HSE06-D3(BJ)//r²SCAN+rVV10 run on methylated amorphous SiO₂ with 2.8 Si-CH₃/nm² and 1.4 OH/nm² (model of SiOCH), pentakis(dimethylamido)tantalum adsorbed on a full inhibitor layer of (dimethylamino)trimethylsilane (bound by SiMe3(NMe2) + H* → SiC3H9* + C2H7N; 0.7 per nm²), 1.45 nm² supercell (remark: not checked against measurements; one patch of a glass that a learned potential made; the slab may have a lower form) finished: E_ads of the molecule (negative = bound) = -0.90 eV
r²SCAN+rVV10 run on Cu(111) (clean surface), bis(ethylcyclopentadienyl)ruthenium adsorbed on a full inhibitor layer of butylphosphonic acid (bound by BuPO3H2 → PC4H10O3* + ½ H2; 5.4 per nm²), 1.48 nm² supercell (remark: not checked against measurements) finished: E_ads of the molecule (negative = bound) = -0.60 eV
optB88-vdW//r²SCAN+rVV10 run on bare Ru(0001), HfCl4 adsorbed on a full inhibitor layer of N,N-dimethylaniline (bound by PhNMe2 → C8H10N* + ½ H2; 1.9 per nm²), less one molecule per cell,, 1.57 nm² cell (remark: not checked against measurements) finished: E_ads of the molecule (negative = bound) = -2.83 eV
ωB97M-V//r²SCAN+rVV10 run on amorphous Si3N4 with 4.3 NH2 and 4.3 NH per nm², HfCl4 adsorbed on a full inhibitor layer of butylamine (bound by BuNH2 → C4H11N*; 1.7 per nm²), 1.16 nm² cell (remark: not checked against measurements; one patch of a glass that a learned potential made; the slab has a lower form) finished: E_ads of the molecule (negative = bound) = -2.59 eV